## 1T-HfSe2 in #164
r²SCAN+rVV10 results
net magnetic moment μ: 0.0 μB per atom